DFT results

With r2SCAN+rVV10, we obtain for the (010) surface plane of Fe₃NiPt₂ (C2/m) (film thickness 7.9 Å) a net moment of 1.8 μB/atom.